First-principles data

- ZrTiN2 [I41/amd], (001) face, 8.8 Å film: r2SCAN meta-GGA mean density of states in a window of roughly ±0.2 eV centred on EF 0.498 states/eV per atom
- UPS [P4/nmm], (100) face, 5.6 Å film: PBEsol+D4 mean density of states in a window of roughly ±0.2 eV centred on EF 1.877 states/eV per atom, spin polarization P close to the Fermi level 82.37 %, largest on-site spin moment 1.767 Bohr magnetons
- VWMoRu [F-43m]: HSE06 hybrid DFT mean density of states in a window of roughly ±0.2 eV centred on EF 0.799 states/eV per atom, mean magnitude of the group velocity on the Fermi surface 3.877 10⁵ m/s
- FeIr2Pt, (100) surface slab, about 8 Å thick: r2SCAN meta-GGA mean density of states in a window of roughly ±0.2 eV centred on EF 0.826 states/eV per atom, spin polarization P close to the Fermi level -9.04 %, largest on-site spin moment 3.304 Bohr magnetons